Calculated properties

At the r2SCAN meta-GGA level, sulfur substituting for oxygen (S_O) in monoclinic HfO2 [P21/c] (O sublattice position coordinated by 3 Hf atoms, mean separation 2.08 Å, total spin magnetization 0 μB (charge state +2), 1 μB (charge state +1)) (remark: it has rearranged away from the named sites; one charge is never the lowest (negative U); such barriers missed their lab check, and real ones can be far lower) shows a Marcus barrier for electron capture in charge state +2 of 0.10 eV.